Computed values

MS2 predicts that anti-La2O3-type Mg₃Sb₂ (-1% isotropic strain within the (112̄0) plane) (remark: doubtful: the gap is so narrow that the bands may be crossed or inverted) has a calculated band gap of 0.12 eV. In the lab, unstrained Mg3Sb2 (P-3m1) shows a band gap of 0.82 eV (0 K).